{"compound": "SrAsH", "space_group": "P2₁/m", "system": "-1.6% biaxial strain in the (010) plane", "method": "PET-OMAD-S (machine-learned potential)", "lowest optical phonon at the zone centre (negative if imaginary) [cm⁻¹]": 57.65}
{"compound": "TaFe₂In", "space_group": "Fm3̄m", "method": "HSE12s", "theoretical band gap [eV]": 1.9}
{"compound": "RbNaI₂O₆", "space_group": "Pm", "method": "HSE06", "theoretical smallest direct gap [eV]": 4.064}
{"compound": "RbAuSeTe2", "space_group": "C2/c", "method": "r2SCAN", "remark": "doubtful", "mean electronic relative permittivity": 9.017, "long-wavelength refractive index (mean over directions)": 3.003}
{"compound": "YAuSi", "space_group": "P-6m2", "method": "SevenNet-l3i5 (machine-learned potential)", "remark": "without LO-TO splitting", "top optical phonon [cm-1]": 302}
{"compound": "KZnP", "space_group": "P6₃/mmc", "method": "PBEsol", "lowest optical phonon at the zone centre (negative if imaginary) [cm⁻¹]": 58.04}
{"compound": "AgCu₂AsO₄", "space_group": "Pmn2₁", "method": "MACE-MPA-0 (machine-learned potential)", "volume [Å³/atom]": 13}
{"compound": "LiLuNiSn", "space_group": "F4̄3m", "system": "-2% biaxial strain in the (001) plane", "method": "OFR2", "theoretical band gap [eV]": 0.5}